According to r²SCAN, tetragonal BaCuSn3 (I4mm) has a lattice constant a of 4.944 Å, a lattice constant c of 11.02 Å, a density of 6.870 g/cm³, a mean distance to the nearest neighbour of 2.862 Å, a shortest distance from Ba to its first shell of neighbours of 3.633 Å and a longest distance from Ba to its first shell of neighbours of 3.865 Å.
According to r²SCAN, hexagonal TiSi2C3 (P63mc) (under uniaxial strain of +2% in the [0001] direction) has a lattice constant a of 3.135 Å, a lattice constant c of 16.07 Å, a density of 3.401 g/cm³, a mean distance to the nearest neighbour of 1.923 Å, a shortest distance from C to its first shell of neighbours of 1.907 Å and a longest distance from C to its first shell of neighbours of 2.124 Å.
At the GGA-PBEsol level, tetragonal Si3C (P-4m2) (ε_biax = -0.8% in the (001) plane) shows a lattice constant a of 3.381 Å, a lattice constant c of 5.042 Å, a density of 2.773 g/cm³, a mean distance to the nearest neighbour of 2.042 Å, a shortest distance from Si to its first shell of neighbours of 1.965 Å and a longest distance from Si to its first shell of neighbours of 2.273 Å.
According to r²SCAN, magnesium aluminum oxide spinel (Fd-3m) (ε_biax = -0.8% in the (111) plane) has a lattice constant a of 8.046 Å, a density of 3.629 g/cm³, a mean distance to the nearest neighbour of 1.911 Å, a shortest distance from Mg to its first shell of neighbours of 1.927 Å, a longest distance from Mg to its first shell of neighbours of 1.936 Å and a strain normal to the (111) plane of 0.398 %. In experiments on unstrained MgAl2O4 (face-centred cubic, Fd-3m), a = 8.083 Å. In experiments on unstrained MgAl2O4 (spinel, Fd-3m), the density is 3.58 g/cm³.
According to r²SCAN, tetragonal ScPdIn5 (P4/mmm) has a lattice constant a of 4.641 Å, a lattice constant c of 7.254 Å, a density of 7.709 g/cm³ and a mean distance to the nearest neighbour of 2.878 Å.
According to r²SCAN, La4Ga2Si3Ge3 (C2) has a lattice constant a of 6.247 Å, a lattice constant b of 14.13 Å, a lattice constant c of 6.245 Å, a density of 6.011 g/cm³, a mean distance to the nearest neighbour of 2.647 Å and a β of the conventional cell of 91.31 °.
At the r²SCAN+rVV10 level, W4SeTe7 (Cm) (-1.6% uniaxial strain along [001]) shows a lattice constant a of 28.98 Å, a lattice constant b of 3.518 Å, a lattice constant c of 5.977 Å, a density of 9.510 g/cm³, a mean distance to the nearest neighbour of 2.667 Å and a shortest distance from Te to its first shell of neighbours of 2.705 Å.
At the r²SCAN level, tetragonal OsGa3 (P42/mnm) shows a lattice constant a of 6.483 Å, a lattice constant c of 6.788 Å, a density of 9.298 g/cm³ and a mean distance to the nearest neighbour of 2.454 Å.
According to r²SCAN, monoclinic KNa2Sc3Se6 (Cm) has a lattice constant a of 6.815 Å, a lattice constant b of 11.80 Å, a lattice constant c of 7.647 Å, a density of 3.923 g/cm³, a mean distance to the nearest neighbour of 2.797 Å and a β of the conventional cell of 107.3 °.
According to r²SCAN, rhombohedral Mg2Pb2SnS5 (R3m) (under uniaxial strain of -1.2% in the [0001] direction) has a lattice constant a of 3.981 Å, a lattice constant c of 49.25 Å, a density of 5.468 g/cm³, a mean distance to the nearest neighbour of 2.769 Å, a shortest distance from Sn to its first shell of neighbours of 2.864 Å and a longest distance from Sn to its first shell of neighbours of 2.901 Å.
According to HSE, Ag2SiSe3 (P21/c) (-2.4% uniaxial strain along [010]) has a lattice constant a of 7.011 Å, a lattice constant b of 6.834 Å, a lattice constant c of 14.06 Å, a density of 5.366 g/cm³, a mean distance to the nearest neighbour of 2.399 Å and a shortest distance from Si to its first shell of neighbours of 2.242 Å.
At the r²SCAN level, trigonal CaAg2S2 (P-3m1) shows a lattice constant a of 4.175 Å, a lattice constant c of 6.863 Å, a density of 5.128 g/cm³, a mean distance to the nearest neighbour of 2.683 Å and a mean distance from Ca to its 6 nearest neighbours of 2.861 Å.